Calculated properties

Compound  Space group  Theory  Formation energy per atom [eV per atom]  observed
pyrite-type nickel diselenide  No. 205  r2SCAN  -0.33  formation enthalpy = -108.78 kJ/mol
Au₂TlI₃  No. 12  r2SCAN+rVV10  -0.19  -
AlIn₃AgPt  No. 129  r2SCAN  -0.40  -
Mn₆LuGe₆  No. 191  r2SCAN  -0.29  -
Ba₂AsF  No. 129  r2SCAN+rVV10  -2.38  -
MgPtAu4  Amm2  r2SCAN  -0.30  -
SnCu₃Se₂S₂  No. 31  PBE  -0.30  -
K₂CsBO₃  No. 59  r2SCAN  -2.09  -
SnNiMn₂  No. 216  r2SCAN+rVV10  -0.14  -
AlBe₄C₂N  No. 164  r2SCAN  -0.27  -
CuSbF₅  No. 4  r2SCAN  -2.18  -
Tl3PO4  Fm-3m  r2SCAN+rVV10  -1.61  -
Rh3Se4  C2/m  r2SCAN  -0.46  -
K₂Si₅S₁₁  No. 1  r2SCAN+rVV10  -0.93  -
GdMg5  F-43m  r2SCAN  0.00  -
VCu₄PCl₆  No. 216  r2SCAN+U  -0.72  -